Calculated properties

Task: estimate the DFT-HSE06 result for Zn2GeTe4 (space group I-42m) (-1.5% uniaxial strain along [100]).
Answer: unit-cell parameter c 11.64 Å, ρ 5.440 g/cm3, ⟨dNN⟩ 2.618 Å, shortest Zn–neighbor distance in the first coordination shell 2.660 Å, largest Zn–ligand distance in the first coordination shell 2.661 Å and average lateral strain 0.423 %